r2SCAN+rVV10 gives Bi1 In2 S4 (Imma, no. 74) a total magnetic moment per atom of 0.0 μ_B/atom.

HSE06+D3 predicts that MgSn2O5 (Cmcm) has a formation energy from the elements of -2.0 eV/atom.

HSEsol gives Nb1 Se4 Tl3 (I-43m, no. 217) a computed energy band gap of 2.6 eV.

r2SCAN+U gives Mn2In2O7 (Fd-3m) a total magnetic moment per atom of 0.5 μ_B/atom.